DFT results

DFT-r2SCAN predicts that the Cd2Nb2O6F (210) surface (Fd-3m, #227) has a surface energy per unit area of 0.70 J m-2. DFT-r2SCAN predicts that a (101)-oriented surface of Mo3Mn intermetallic (P4/mmm, #123) has a surface energy per unit area of 2.84 J m-2. r2SCAN+rVV10 predicts that the (201) surface of Cs4ON10 (C2) (remark: perhaps lowered by a distortion) has a surface energy per unit area of 0.29 J m-2. r2SCAN+rVV10 gives the ScSn2SbS6 (001) surface (P-1, #2) a surface energy per unit area of 0.14 J m-2. DFT-r2SCAN gives the (102) surface of Fe2CoPt (P4/mmm) a surface energy per unit area of 2.31 J m-2. DFT-r2SCAN gives the (101) surface of Sc2Au4ZnAl (P4/mmm) a surface energy per unit area of 1.20 J m-2. DFT-r2SCAN gives a (001)-oriented surface of LuScVFe3 intermetallic (Cmc2_1, #36) a surface energy per unit area of 2.01 J m-2. DFT-r2SCAN gives a (211)-oriented surface of Na3Co4Sn13 intermetallic (Pm-3n, #223) (non-spin-polarized) a surface energy per unit area of 0.74 J m-2. r2SCAN+rVV10 gives a (010)-oriented surface of zinc tin antimonide ZnSn3Sb2 (Pmma, #51) a surface energy per unit area of 0.61 J m-2. DFT-r2SCAN gives the orthorhombic cobalt diselenide (120) surface (Pnnm, #58) a surface energy per unit area of 0.51 J m-2. r2SCAN+rVV10 predicts that the (201) surface of BiTaCl8 (Pnma) has a surface energy per unit area of 0.10 J m-2. DFT-r2SCAN predicts that the Ag2Th2N2TeSe (103) surface (P4/nmm, #129) has a surface energy per unit area of 0.82 J m-2. DFT-r2SCAN gives a (11-1)-oriented surface of CaSiO3 (calcium metasilicate) (C2/c, #15) a surface energy per unit area of 0.85 J m-2. r2SCAN+rVV10 predicts that a (10-11)-oriented surface of LiBeBi intermetallic (P6_3mc, #186) has a surface energy per unit area of 0.72 J m-2. DFT-r2SCAN predicts that a (100)-oriented surface of cesium silver iodide CsAgI2 (C2/c, #15) has a surface energy per unit area of 0.11 J m-2. DFT-r2SCAN predicts that a (14-50)-oriented surface of Fe7CoRh6 intermetallic (R-3, #148) has a surface energy per unit area of 2.21 J m-2.